Relaxed structures from a DFT study of the aqueous equilibrium [Bi(C6H5O7)(H2O)4] ⇌ [Bi(C6H4O7)(H2O)3]⁻ + H2O + H⁺; ligand, in any protonation state: citrate

They can include metastable forms and fragments. Learned potentials proposed many of the starting structures.

A dissolved species (1 Bi, 6 C, 10 H and 10 O atoms, charge -1, singlet), relaxed in B3LYP-D4 in a continuum of water:
27
pbc="F F F"
Bi 0.525 -1.918 -0.234
O -0.451 -0.044 -0.197
C 0.315 0.979 0.413
C -0.11 2.303 -0.222
C 0.113 2.403 -1.738
O 0.9 1.587 -2.31
O -0.486 3.336 -2.333
C 0.033 0.979 1.932
C 0.354 -0.303 2.707
O 0.608 -1.404 2.086
O 0.337 -0.24 3.951
C 1.85 0.776 0.235
O 2.245 -0.413 -0.078
O 2.627 1.71 0.467
H -1.179 2.468 -0.016
H 0.432 3.139 0.246
H -1.045 1.165 2.073
H 0.562 1.807 2.426
O -1.541 -2.348 -1.758
O -1.58 -2.899 1.072
O 1.079 -1.073 -2.555
H -2.311 -2.442 -1.172
H -1.737 -1.568 -2.304
H -1.637 -3.867 1.023
H -1.327 -2.706 1.992
H 0.443 -1.346 -3.235
H 0.982 -0.081 -2.47

A dissolved species (1 Bi, 6 C, 8 H and 9 O atoms, charge -1, singlet), relaxed in B3LYP-D4 in a continuum of water:
24
pbc="F F F"
Bi 2.083 0.503 0.824
O 0.053 -0.083 0.729
C -0.56 0.271 -0.493
C -1.111 1.711 -0.375
C -0.132 2.824 0.013
O 1.047 2.552 0.475
O -0.523 3.997 -0.106
C -1.688 -0.728 -0.751
C -1.252 -2.192 -0.914
O -2.175 -3.043 -0.993
O -0.016 -2.477 -0.986
C 0.436 0.252 -1.691
O 1.696 0.333 -1.397
O 0.017 0.236 -2.852
H -1.887 1.705 0.409
H -1.608 2.018 -1.307
H -2.401 -0.674 0.087
H -2.25 -0.446 -1.655
O 1.394 0.229 3.266
O 2.107 -1.973 0.556
H 1.307 -2.152 -0.024
H 2.034 -0.296 3.776
H 2.876 -2.314 0.071
H 0.552 -0.253 3.336

A dissolved species (1 Bi, 6 C, 12 H and 11 O atoms, charge -1, singlet), relaxed in B3LYP-D4 in a continuum of water:
30
pbc="F F F"
Bi 1.164 -1.096 -0.26
O -0.807 -0.349 0.012
C -0.853 1.025 0.339
C -0.88 1.858 -0.963
C 0.306 1.715 -1.919
O 1.143 0.743 -1.784
O 0.417 2.552 -2.833
C -2.126 1.268 1.151
C -2.218 0.526 2.492
O -1.184 -0.027 2.976
O -3.341 0.539 3.062
C 0.392 1.491 1.153
O 1.438 0.738 1.095
O 0.37 2.574 1.752
H -0.996 2.928 -0.738
H -1.775 1.557 -1.532
H -2.994 0.981 0.537
H -2.239 2.343 1.366
O 3.696 -0.023 -1.097
O -0.315 -3.295 -0.147
O 0.558 -1.88 2.138
O 0.384 -1.845 -2.654
H 3.135 0.548 -1.656
H 4.146 -0.616 -1.719
H 0.123 -4.063 -0.548
H -0.283 -3.454 0.812
H -0.083 -1.173 2.436
H 1.308 -1.825 2.75
H 0.655 -1.115 -3.235
H 0.859 -2.625 -2.986

A dissolved species (1 Bi, 6 C, 8 H and 9 O atoms, charge -1, singlet), relaxed in B3LYP-D4 in a continuum of water:
24
pbc="F F F"
Bi -2.565 0.751 -0.435
O -0.8 -0.47 -0.529
C 0.381 0.074 0.004
C 0.36 0.016 1.551
C -0.723 0.787 2.304
O -1.837 1.092 1.724
O -0.511 1.073 3.494
C 1.524 -0.822 -0.548
C 2.906 -0.753 0.084
O 3.451 0.433 0.258
O 3.522 -1.77 0.386
C 0.548 1.555 -0.456
O -0.487 2.158 -0.845
O 1.688 2.091 -0.388
H 1.324 0.338 1.968
H 0.23 -1.044 1.83
H 1.185 -1.861 -0.456
H 1.648 -0.607 -1.623
O -2.586 -0.107 -2.879
O -3.617 -1.06 0.162
H 2.779 1.177 -0.006
H -1.978 -0.862 -2.955
H -3.459 -0.461 -3.119
H -2.985 -1.728 0.473

A dissolved species with 12 outer waters (1 Bi, 6 C, 32 H and 21 O atoms, charge -1, singlet), relaxed in B3LYP-D4 in a continuum of water:
60
pbc="F F F"
Bi 0.737 1.494 1.164
O -1.076 0.632 0.466
C -1.465 1.022 -0.828
C -2.33 2.298 -0.736
C -1.684 3.535 -0.102
O -0.62 3.419 0.627
O -2.231 4.633 -0.289
C -2.251 -0.158 -1.432
C -1.581 -1.467 -1.025
O -2.256 -2.311 -0.374
O -0.357 -1.646 -1.322
C -0.248 1.362 -1.732
O 0.863 1.605 -1.132
O -0.39 1.455 -2.961
H -3.207 2.055 -0.114
H -2.71 2.588 -1.726
H -3.278 -0.146 -1.047
H -2.288 -0.078 -2.528
O -0.052 0.047 3.087
O 1.644 -0.684 0.517
H 0.931 -1.084 -0.032
H 0.719 -0.54 3.287
H 2.44 -0.629 -0.104
H -0.736 -0.6 2.774
O 2.025 -1.779 3.059
H 2.052 -1.465 2.13
H 1.5 -2.607 2.991
O -1.682 -2.038 2.359
H -1.024 -2.76 2.494
H -1.891 -2.091 1.4
O 1.788 0.933 -4.5
H 2.561 1.409 -4.161
H 1.032 1.254 -3.948
O 3.063 3.135 0.708
H 2.556 3.986 0.651
H 3.603 3.201 1.509
O -4.865 -1.977 0.511
H -3.951 -2.05 0.149
H -4.74 -2.03 1.483
O 0.335 -3.907 2.409
H 0.245 -4.814 2.74
H 0.48 -3.983 1.428
O 1.382 5.246 0.422
H 0.567 4.696 0.532
H 1.346 5.902 1.134
O 0.685 -3.955 -0.289
H 0.278 -3.138 -0.683
H 1.625 -3.899 -0.517
O 1.781 -1.496 -3.104
H 0.963 -1.45 -2.563
H 1.774 -0.681 -3.657
O 3.473 2.086 -1.832
H 2.501 1.946 -1.832
H 3.599 2.521 -0.961
O -4.25 -2.185 3.295
H -4.43 -1.365 3.78
H -3.288 -2.141 3.068
O 3.608 -0.632 -1.233
H 3.694 0.324 -1.46
H 3.033 -0.998 -1.952

A dissolved species with 12 outer waters (1 Bi, 6 C, 34 H and 22 O atoms, charge -1, singlet), relaxed in B3LYP-D4 in a continuum of water:
63
pbc="F F F"
Bi -0.371 -1.854 0.358
O -0.421 0.275 0.403
C 0.67 0.907 1.06
C 0.893 2.24 0.327
C 1.024 1.995 -1.172
O 1.831 1.095 -1.544
O 0.323 2.681 -1.971
C 0.298 1.129 2.538
C -0.288 -0.096 3.229
O -0.037 -1.26 2.758
O -0.993 0.088 4.25
C 1.973 0.053 1.001
O 1.859 -1.17 0.647
O 3.048 0.576 1.346
H 0.051 2.913 0.531
H 1.813 2.722 0.692
H -0.435 1.944 2.612
H 1.182 1.444 3.117
O -2.208 -1.593 -1.294
O -2.626 -2.078 1.524
O 0.707 -1.424 -1.899
H -3.001 -1.109 -0.951
H -1.957 -1.182 -2.154
H -3.323 -1.492 1.153
H -2.688 -2.006 2.511
H 0.06 -1.302 -2.637
H 1.142 -0.542 -1.796
O -2.047 3.715 -1.137
H -2.609 3.726 -1.926
H -1.168 3.373 -1.451
O 0.156 1.448 -4.409
H 1.048 1.08 -4.549
H 0.236 1.939 -3.548
O 4.666 -1.206 -2.614
H 4.896 -0.654 -1.831
H 4.085 -1.901 -2.231
O -4.192 -0.364 0.056
H -5.126 -0.218 -0.151
H -3.779 0.524 0.245
O -2.676 1.719 0.661
H -2.537 2.467 0.031
H -1.849 1.174 0.58
O -1.215 -0.753 -3.701
H -0.769 0.083 -4.017
H -1.413 -1.275 -4.492
O 2.981 0.641 -3.944
H 3.594 -0.064 -3.635
H 2.536 0.909 -3.103
O 5.234 0.28 -0.313
H 5.938 -0.153 0.193
H 4.465 0.318 0.305
O -2.789 -2.001 4.27
H -2.174 -2.757 4.371
H -2.189 -1.224 4.384
O -0.448 -3.607 4.095
H -0.254 -2.765 3.612
H -0.48 -4.287 3.405
O -3.154 1.839 3.423
H -2.984 1.854 2.455
H -2.427 1.298 3.786
O 2.915 -2.986 -1.288
H 2.109 -2.638 -1.725
H 2.892 -2.492 -0.446

A dissolved species with 12 outer waters (1 Bi, 6 C, 36 H and 23 O atoms, charge -1, singlet), relaxed in B3LYP-D4 in a continuum of water:
66
pbc="F F F"
Bi 1.093 -0.744 -0.332
O -1.05 -0.39 -0.146
C -1.389 0.985 -0.04
C -1.631 1.553 -1.456
C -0.495 1.344 -2.451
O 0.635 0.894 -2.044
O -0.69 1.64 -3.65
C -2.655 1.117 0.811
C -2.505 0.759 2.293
O -1.39 0.352 2.736
O -3.528 0.905 3.016
C -0.253 1.817 0.624
O 0.904 1.278 0.716
O -0.488 2.978 1.003
H -1.824 2.636 -1.408
H -2.537 1.092 -1.877
H -3.439 0.475 0.381
H -3.037 2.147 0.758
O 3.563 0.455 -0.179
O 0.334 -3.248 -0.345
O 0.712 -1.227 2.079
O 0.904 -1.832 -2.874
H 3.536 1.017 -1.004
H 4.287 -0.176 -0.314
H 1.095 -3.806 -0.571
H 0.043 -3.54 0.557
H -0.07 -0.647 2.289
H 1.45 -0.9 2.66
H 1.044 -1.23 -3.646
H 1.384 -2.651 -3.071
O 0.429 1.391 4.562
H -0.294 1.053 3.986
H 1.172 0.772 4.399
O 3.726 0.765 -4.818
H 2.794 0.458 -4.928
H 4.25 -0.048 -4.746
O -5.859 1.826 1.984
H -5 1.492 2.357
H -6.399 2.036 2.76
O 1.085 -0.008 -4.935
H 0.458 0.664 -4.558
H 0.708 -0.273 -5.788
O 1.5 3.424 2.953
H 1.124 2.776 3.594
H 0.859 3.388 2.207
O 3.701 1.8 2.295
H 2.938 2.416 2.407
H 3.627 1.43 1.388
O -1.862 -1.733 -2.438
H -1.721 -1.215 -1.611
H -0.94 -1.906 -2.726
O -0.591 -3.673 2.181
H -0.043 -2.887 2.395
H -1.436 -3.261 1.867
O -3.125 -3.847 -1.301
H -2.531 -4.612 -1.281
H -2.628 -3.148 -1.803
O 2.591 -0.203 3.702
H 3.236 -0.745 4.181
H 3.106 0.5 3.217
O -2.673 -2.331 1.023
H -2.896 -2.904 0.256
H -2.103 -1.624 0.638
O 3.135 1.947 -2.371
H 3.469 1.555 -3.211
H 2.19 1.672 -2.351

A dissolved species with 12 outer waters (1 Bi, 6 C, 36 H and 23 O atoms, charge -1, singlet), relaxed in B3LYP-D4 in a continuum of water:
66
pbc="F F F"
Bi 0.046 -0.94 -0.223
O -1.046 0.868 0.229
C -0.396 1.75 1.119
C -0.784 3.173 0.675
C -0.586 3.276 -0.836
O 0.59 3.117 -1.281
O -1.598 3.476 -1.569
C -0.842 1.439 2.559
C -0.542 0.012 3.018
O -0.129 -0.865 2.191
O -0.715 -0.256 4.234
C 1.155 1.589 1.101
O 1.642 0.573 0.497
O 1.853 2.395 1.746
H -1.837 3.352 0.927
H -0.163 3.92 1.188
H -1.931 1.585 2.632
H -0.38 2.133 3.276
O -1.877 -0.794 -2.028
O -1.872 -2.543 0.588
O 0.993 0.471 -2.196
H -2.423 -1.615 -2.014
H -2.492 -0.033 -1.869
H -1.45 -3.074 1.311
H -2.489 -1.882 0.987
H 0.459 0.392 -3.031
H 0.891 1.405 -1.9
O 1.756 -2.67 0.827
H 2.22 -2.347 1.645
H 2.45 -2.822 0.136
O -1.277 2.917 -4.24
H -1.439 3.122 -3.284
H -0.348 3.213 -4.354
O -3.191 -3.196 -1.693
H -2.78 -3.917 -2.193
H -2.722 -3.18 -0.824
O 3.588 -2.942 -1.167
H 3.573 -2.064 -1.628
H 3.307 -3.585 -1.836
O 3.559 -0.461 -2.294
H 3.85 -0.439 -3.218
H 2.642 -0.088 -2.302
O -0.685 0.221 -4.3
H -0.986 1.164 -4.313
H -1.254 -0.22 -3.63
O -3.464 1.416 -1.729
H -3.933 1.603 -2.556
H -2.838 2.17 -1.62
O 0.458 -2.671 4.561
H -0.03 -1.802 4.521
H 0.417 -2.964 5.483
O -0.273 -4.052 2.218
H 0.478 -3.736 1.67
H -0.098 -3.644 3.095
O 1.388 3.717 -3.811
H 1.106 3.507 -2.881
H 2.051 3.043 -4.025
O 2.83 -1.93 3.205
H 2.057 -2.156 3.769
H 2.958 -0.957 3.299
O -3.345 -0.311 1.167
H -2.593 0.224 0.807
H -4.047 -0.228 0.506
O 3.341 0.801 3.481
H 4.291 0.94 3.349
H 2.904 1.399 2.832
